Computed values

With MACE-MPA-0 (machine-learned potential), we obtain for In3Sn (I4/mmm, no. 139) (remark: doubtful: it relaxed to a cell whose proportions differ from the given one's by over 8%) an incompressibility of 33 GPa. With HSE06+D3, we obtain for H6SeSBr2 (R3m, no. 160) an incompressibility of 12 GPa. With MACE-MPA-0 (machine-learned potential), we obtain for HfTa2AlC2 (P6_3/mmc, no. 194) an incompressibility of 228 GPa. With PBEsol, we obtain for MgZn4Se4Te (Cm) an incompressibility of 58 GPa. With SevenNet-0 (machine-learned potential), we obtain for ZrV2Ru3 (P4/mmm) an incompressibility of 208 GPa. Calculations on ZrPtNi4 (F-43m, no. 216) with PBEsol yield an incompressibility of 227 GPa. Calculations on TiAg5 (P4/mmm, no. 123) with SevenNet-0 (machine-learned potential) yield an incompressibility of 96 GPa. With PBEsol, we obtain for Mg4Sc3Ag (P4/mmm, no. 123) an incompressibility of 55 GPa. Calculations on AuAg5Zn6 (Cmmm, no. 65) with PBEsol yield an incompressibility of 120 GPa. With MACE-MPA-0 (machine-learned potential), we obtain for Sc2ZrNi4Si4 (Immm, no. 71) an incompressibility of 145 GPa. With MACE-MPA-0+D3(BJ) (machine-learned potential), we obtain for Mg2Zn2SSeTe2 (P-4) an incompressibility of 51 GPa. Calculations on In2Al3P5 (C2, no. 5) with MACE-MPA-0 (machine-learned potential) yield an incompressibility of 89 GPa.